Calculated properties

r²SCAN+rVV10 predicts that 1L-MoS2/1L-WS2/1L-MoS2 (AbA CaC AbA) (stacking listed bottom to top, anions in uppercase, layers strained to a common in-plane lattice constant) (remark: not checked against measurements) has a fraction of the CBM probability density in layer 2 from the bottom of 0.00 % and a fraction of the CBM probability density in layer 3 from the bottom of 50 %.

HSE06 on r²SCAN+rVV10 geometries gives a MoSe2/WSe2/MoSe2 trilayer with AbA BcB CaC stacking (bottom to top) (stacking listed bottom to top, anions in uppercase, layers strained to a common in-plane lattice constant) (remark: not checked against measurements) a fraction of the CBM probability density in layer 2 from the bottom of 0.00 % and a fraction of the CBM probability density in layer 3 from the bottom of 0.00 %.